Simulation summary

Cs₃CeDy₃Se₈ [#166] by r2SCAN+rVV10 -> enthalpy of formation -2.00 eV/atom
Hf₂ZrSi₂ [#127] by r2SCAN -> enthalpy of formation -0.85 eV/atom
NiRh₃Pt₄ [#139] by r2SCAN -> enthalpy of formation -0.04 eV/atom
Cs₃Sr₂PuO₆ [#12] by r2SCAN+U -> enthalpy of formation -2.55 eV/atom
osarsite (OsAsS) [P21/c] by r2SCAN -> enthalpy of formation -0.44 eV/atom
Rb₃TeF₈ [#121] by r2SCAN -> enthalpy of formation -2.56 eV/atom
Sr2Sc2Si2O [I4/mmm] by r2SCAN -> enthalpy of formation -1.46 eV/atom
Na₂AcOsO₆ [#14] by r2SCAN -> enthalpy of formation -1.97 eV/atom
Zr₃Bi₂Te [#63] by r2SCAN -> enthalpy of formation -0.66 eV/atom
ScRh4ZnGa2 [P4/mmm] by r2SCAN -> enthalpy of formation -0.87 eV/atom
Ag₆TeSe₂ [#15] by r2SCAN -> enthalpy of formation -0.08 eV/atom
Ra₂HgSb₂ [#72] by r2SCAN+rVV10 -> enthalpy of formation -0.92 eV/atom